Computed values

- Pt9AgIn2 (space group P4/mmm): r2SCAN formation enthalpy -0.27 eV atom⁻¹
- AuBO3 (space group P21/c): r2SCAN+rVV10 mean Bader charge on gold atoms 1.34 e, mean Bader charge on boron atoms 2.41 e, mean Bader charge on oxygen atoms -1.25 e
- LiTl2InCl6 (space group Fm-3m): HSE06 theoretical minimum vertical gap between the valence and conduction bands 4.44 eV, theoretical fundamental gap including spin–orbit effects 4.36 eV, theoretical min. direct gap (incl. SOC) 4.42 eV
- orthorhombic ScTiGe4 (space group Amm2): r2SCAN formation enthalpy -0.49 eV atom⁻¹
- tetragonal Ca2AgIn7 (space group P-4m2): r2SCAN electron occupation of the 4d subshell per silver atom 9.8, centre of gravity of the occupied Ag 4d states with respect to the Fermi energy -5.09 eV, electron occupation of the 5s subshell per indium atom 1.1, centre of gravity of the occupied In 5s states with respect to the Fermi energy -6.08 eV, electron occupation of the 5p subshell per indium atom 2.4, centre of gravity of the occupied In 5p states with respect to the Fermi energy -3.08 eV
- cubic NaTl2MoF6 (space group Fm-3m): r2SCAN+U width of the fully spin-polarized energy window below the VBM 1.80 eV, spin splitting between the conduction band edges 0.13 eV
- tetragonal CrMnNi2 (space group I4/mmm): r2SCAN K_0 159 GPa
- tetragonal In2PoS2 (space group I4_1md): r2SCAN shifted to the HSE06 gap + SOC static refractive index n(0) 2.58, clamped-ion dielectric permittivity ε(∞) 6.65, refractive index n (λ = 589 nm) 2.94, birefringence in the long-wavelength limit 0.057, optical birefringence at 589 nm 0.081, threshold energy for direct absorption of 1 per micrometer 1.80 eV